## orthorhombic FePI [Pmn2_1], +1% uniaxial deformation along [010]
MACE-MPA-0 (machine-learned potential) results
remark: doubtful: it relaxed to a cell whose proportions differ from the given one's by over 8%; without LO-TO splitting
highest phonon wavenumber at q = 0 (without LO–TO splitting): 254 cm⁻¹